Calculated properties

We ran r²SCAN on a Cr dopant on a W site in Al2 Ti3 W3 (R32, #155) (1/12 substitution) and found that its lattice constant a is 7.115 Å, its lattice parameter c is 8.573 Å, its avg. dopant–NN distance (14 neighbors) is 2.886 Å and its relative change in volume per atom is -0.805 %.